DFT results

Formula & System & Functional & Remark & Result \\
\hline
isolated slab with 2 metal-atom layers built from bulk ferroelectric Pca21 ZrO2 in the (100) orientation & polar axis ∥ c, surface O-to-F exchange (2 F per O) at a coverage of 2 exchanged O per 26 Å² on each face & LDA on r2SCAN+rVV10 geometries & not checked against measurements & surface formation energy (mean of both faces, relative to the crystal and free HF and H2O at 0 K) -1.16 J/m^2; excess energy over the bulk monoclinic (P21/c) polymorph and free HF and H2O molecules at 0 K -891.9 meV per cation; parent-crystal ΔE vs. bulk monoclinic (P21/c) 40.1 meV per cation; abs. face-to-face vacuum-level offset 0.00 eV \\
isolated slab with 8 metal-atom layers built from bulk ferroelectric Pca21 Hf0.5Zr0.5O2 in the (110) orientation & P ∥ c, alternating Hf/Zr planes, 3 HF(ads)/37 Å² on each face & PBEsol on r2SCAN+rVV10 geometries & not checked against measurements & surface formation energy (mean of both faces, relative to the crystal and free HF at 0 K) -0.98 J/m^2; total energy referenced to the bulk monoclinic (P21/c) crystal and isolated HF molecules at T = 0 K -226.7 meV per cation; parent-crystal ΔE vs. bulk monoclinic (P21/c) 55.8 meV per cation; adsorption energy per HF relative to the bare film (negative if favorable) -1.972 eV \\
free-standing (-101) slab of monoclinic (P21/c) HfO2 with 8 cation layers & 1 × (2 N replacing 3 O) per surface in a 35 Å² cell & r2SCAN+rVV10 & not checked against measurements & surface formation energy (mean of both faces, relative to the crystal and free NH3 and H2O at 0 K) 4.00 J/m^2; excess energy over the bulk monoclinic (P21/c) polymorph and free NH3 and H2O molecules at 0 K 1081.6 meV per cation; ΔE per 3 O → 2 N substitution (vs. bare film, NH3 in, H2O out, negative if favorable) 4.646 eV; abs. face-to-face vacuum-level offset 0.00 eV; ionization energy shift with respect to the bare film (referenced to the bulk band edge, average of both faces) -0.02 eV \\